1. AlAuO2 (Pna2_1): PBEsol mean electron effective mass 0.97 electron masses